{"compound": "initial TS of Si-N bond breaking in Si(NH2)(OH)2-NHSiH3 (silicon nitride cluster model) by OH⁻ in the presence of N(CH3)4⁺ in aqueous solution", "system": "3 further explicit waters, etchant at 1 mol/L, its parts already together, associative path; at this point: Si-O forms and H transfer", "method": "B3LYP-D4/C-PCM", "distance between the central Si and the leaving N [Å]": 1.717, "absolute value of the imaginary frequency [cm-1]": 135, "r(Si–O, forming) [Å]": 2.543, "entering group–reaction centre–leaving group angle [deg]": 79}
{"compound": "elementary step AlH(CH3)2* → AlH(CH3)* + CH3* on IrAl(110) (Al/Ir termination) precovered with 2.9 CH2CHCH2 per nm²", "system": "cell cross-section 1.02 nm^2", "method": "optB88-vdW//rev-vdW-DF2", "remark": "the same calculation in rev-vdW-DF2 missed its lab check on clean surfaces' barriers; a bond is so stretched that an adsorbate may be little more than its pieces; the barrier may be far too high, as the path may not begin at the reactant's lowest pose", "reverse reaction barrier with respect to separately adsorbed products [eV]": 1.22}